Compound	Symmetry	System	Functional	Remark	Result
greenockite (CdS)	-	ε_biax = +0.5% in the (11-20) plane	r2SCAN	-	strain along the (11-20) plane normal -0.573 %
Ge3SnO8	#10	-	PBEsol	-	K_0 220 GPa
L21 MnCo2Sb	-	external pressure of 1.5 GPa	CHGNet 0.3.0 (machine-learned potential)	without LO-TO splitting	top zone-centre optical mode 148 cm⁻¹
TaW3	#40	-	EAM (force field)	-	lowest zone-centre optic mode frequency (negative when imaginary) 89.49 cm⁻¹
Hg3SeTe2	I-4m2	-1.5% uniaxial strain along [100]	r2SCAN	-	energy difference ΔE with respect to the unstrained lattice 0.876 meV per atom; stress along the uniaxial loading direction (positive for tension) -0.576 GPa
SnGe2Se6	#15	-	r2SCAN	-	unit-cell parameter a 13.58 Å; b-axis lattice constant 13.66 Å; lattice parameter c 6.272 Å; density 4.658 g/cm³; ⟨d_NN⟩ 2.384 Å; angle β between the conventional lattice vectors a and c 115.3 °
MgZnBe2Se4	I-4	-	PET-MAD-S 1.6+D3(BJ) (machine-learned potential)	-	K_0 66 GPa
W5Mo3	#5	-	r2SCAN	-	density 15.85 g/cm³; ⟨d_NN⟩ 2.735 Å; unit-cell parameter a 5.470 Å; b-axis lattice constant 8.949 Å; lattice parameter c 5.479 Å; angle β between the conventional lattice vectors a and c 109.4 °
NaLuP2O6	R3	-	r²SCAN+D3(BJ)-ATM	-	volume per atom 13.7 A^3/atom
Ga3NAs2	P3m1	-	mBEEF	-	N(E) within ~0.2 eV of E_F 0.080 states/eV per atom
Rb2NaLiSe2	P-4m2	-	PBEsol	-	calculated energy band gap 2.15 eV
LaTeF	#129	-	PET-OMAD-S (machine-learned potential)	-	K_0 54 GPa
Ra2NaO6I	#225	-	PBEsol	-	K_0 81 GPa
TeS2	#5	-	PBEsol on HSE06 bands + SOC	-	μ_n (directional avg., T = 300 K) 19.77 cm2/V·s; electron mobility μ_n (avg. in strained plane, T = 300 K) 23.02 cm2/V·s; electron mobility μ_e normal to the strain plane at 300 K 13.25 cm2/V·s; one-third of the trace of the hole mobility tensor at 300 K 51.36 cm2/V·s; in-plane averaged hole mobility μ_h (strained plane, T = 300 K) 61.88 cm2/V·s; μ_h (300 K, perpendicular to the strained plane) 30.32 cm2/V·s
CdNaRbO2	#12	-	LDA	-	orientationally averaged effective hole mass (harmonic average) 2.494 m_0
Pb5Si2C	Cmm2	-	r2SCAN	without LO-TO splitting	top zone-centre optical mode 927 cm⁻¹
Al6RhNi3Nb2	#107	-	PET-OMat-S (machine-learned potential)	-	ΔE_f -0.61 eV/atom
Ga2In2N3Sb	#160	external pressure of 16 GPa	HSE12	doubtful	N(E) within ~0.2 eV of E_F 0.069 states/eV per atom
Al2Ti	#191	-	r2SCAN	without LO-TO splitting	top zone-centre optical mode 418 cm⁻¹
Cd3BeTe3S	#8	-	r2SCAN	-	electron band mass 0.14 m_0
B2NP	#115	-	rSCAN	-	calculated energy band gap 0.70 eV
La2MnZnN	P4/mmm	-	r2SCAN	-	N(E) within ~0.4 eV of E_F 0.569 states/eV per atom; maximum local spin moment 3.143 μB
Fe2Ni	Fd-3m	-	PET-OMat-S (machine-learned potential)	-	volume per atom 11.6 A^3/atom
AuKSe	#62	-	PET-MAD-S 1.6 (machine-learned potential)	-	ΔE_f -0.84 eV/atom